Calculated properties

formula & space group & case & theory & result \\
\hline
S₂Zr & P-3m1, No. 164 & -1.5% isotropic strain within the (0001) plane & PBE+D3(BJ) & strain normal to the (0001) plane 0.553 % \\
CoPtSn4 & P4/mmm & - & MACE-MPA-0 (machine-learned potential) & bulk modulus 87 GPa \\